NbBi3O7 (C222_1) by GW (G0W0@r2SCAN) → calculated band gap 2.9 eV
NpSn3 (P4/mmm) by HSE06 → calculated band gap 0.0 eV; vs experimental value: NpSn3 (phase not stated): band gap 0 eV (metallic, no gap)
Al7Sb5As2 (R3m), (0001)-plane biaxial strain: -2% by HSE06 → calculated band gap 1.3 eV
CdCu4S5 (I-4) by HSE06 → calculated band gap 0.0 eV